DFT results

| crystal | symmetry | functional | result |
|---|---|---|---|
| Tl2MgVCl6 | P21/c | r²SCAN+U | field gradient Vzz (Tl) 3.61 ×10²¹ V/m²; field gradient's asymmetry (Tl) 0.70; field gradient Vzz (Mg) 0.066 ×10²¹ V/m²; field gradient's asymmetry (Mg) 0.38; quadrupole coupling size (Mg) 0.315 MHz; highest NQR line (Mg) 0.092 MHz |
| orthorhombic As1 H1 Na4 O5 | Pnma | DFT-r2SCAN | field gradient Vzz (H) 4.56 ×10²¹ V/m²; field gradient's asymmetry (H) 0.00; quadrupole coupling size (H) 0.315 MHz; highest NQR line (H) 0.237 MHz; field gradient Vzz (As) 2.45 ×10²¹ V/m²; field gradient's asymmetry (As) 0.31 |